formula & space group & method & calculated VBM–CBM gap [eV] \\
\hline
BaSrAg2H6 & C2/c & DFT-HSE06 & 1.23 \\